DFT results

Calculations on SiHCl₃* → SiHCl₂* + Cl* on Si-terminated CoSi₂(111) with 16.1 Si/nm² preadsorbed (surface cell area 1.12 nm²) with rev-vdW-DF2 yield a Cl-Si distance in the transition state (breaking bond) of 2.26 Å, a magnitude of the transition state's imaginary frequency (rigid slab) of 64 cm-1, a net Bader charge on the adsorbate in the transition state of -0.48 e and a zero-point correction to the forward barrier of -0.03 eV.
With rev-vdW-DF2, we obtain for the dissociation of adsorbed SiCl₄ into adsorbed SiCl₃ and adsorbed Cl on the Si-terminated (011) surface of PtSi (b < a < c setting) precovered with 5.1 F per nm² (surface cell area 1.58 nm²) (remark: the surface itself rearranges; the layer rearranges into a higher form than its reference, and a lower one may exist) a Cl-Si distance in the transition state (breaking bond) of 2.17 Å, a magnitude of the transition state's imaginary frequency (rigid slab) of 88 cm-1, a net Bader charge on the adsorbate in the transition state of -0.11 e and a zero-point correction to the forward barrier of -0.02 eV.
Calculations on the surface reaction SiCl₄_ads → SiCl₃_ads + Cl_ads on single-crystal Ni(111) with rev-vdW-DF2 yield a Cl-Si distance in the transition state (breaking bond) of 2.09 Å, a magnitude of the transition state's imaginary frequency (rigid slab) of 113 cm-1, a net Bader charge on the adsorbate in the transition state of -0.10 e and a zero-point correction to the forward barrier of -0.03 eV.